Simulation summary

compound	system	method	r(Si–H) (newly formed bond, product) [angstrom]
(111) surface of silicon with every outermost atom terminated by a single hydrogen atom	etch step (*Si)SiH2(OH) + H2O(g) → *SiH + SiH2(OH)2(g) (H2O breaking the last Si-Si back bond), 1.15 nm² cell	r²SCAN+rVV10	1.50